Formula & Space group & Case & Method & Remark & Result \\
\hline
CaPdRuGe$_2$ & I$\bar{4}$m2 & - & optB86b-vdW & - & density of states within about 0.2 eV of the Fermi energy 0.360 states/eV per atom \\
MgYZn2Ga & I-4m2 & - & DFT (r2SCAN) & - & mean atomic volume 19.1 A^3/atom \\
MgAg2GeS4 & I-4 & - & DFT (LDA) & - & mean atomic volume 21.1 A^3/atom \\
Mo2IrNi & P4/mmm & - & hybrid DFT (HSE06) & - & calculated bandgap energy 0.00 eV \\
ZrTaSeTe3 & P3m1 & +1% biaxial strain in the (0001) plane & rev-vdW-DF2 & - & density of states within about 0.2 eV of the Fermi energy 0.532 states/eV per atom; total energy per atom referenced to zero strain 1.790 meV atom⁻¹; ⟨σ$_∥$⟩ (tension positive) 1.010 GPa \\
Hf$_3$SiC & Pm$\bar{3}$m & - & MACE-MPA-0 (machine-learned potential) & without LO-TO splitting & top zone-centre optical mode 362 cm-1 \\
Sr$_3$AsP & P3m1 & - & hybrid DFT (HSE06) & doubtful: it relaxed to a cell whose proportions differ from the given one's by over 8% & calculated bandgap energy 1.93 eV \\
ordered BaSrTiTe$_{3.5}$Se$_{0.5}$ & P1 & P = 4 GPa & DFT-PBEsol & - & maximum distance from Te to its first-shell neighbors 2.555 Å; relative change in volume ΔV/V$_0$ -11.82 % \\
Si$_7$C & P$\bar{4}$m2 & P = 10 GPa & GFN1-xTB (tight binding) & - & density of states within about 0.2 eV of the Fermi energy 0.048 states/eV per atom \\
NaAl2S3I & Cm & -2.25% biaxial strain in the (001) plane & DFT-PBEsol & - & mean atomic volume 25.4 A^3/atom \\
VRuSi & P6$_3$/mmc & - & TM & doubtful: it includes the strain energy of another functional's geometry & heat of formation -0.59 eV per atom \\
Pb$_3$MgSe$_2$Te$_2$ & R3m & +2% (10$\bar{1}$0) biaxial strain & mTASK & - & calculated min. direct gap 1.963 eV \\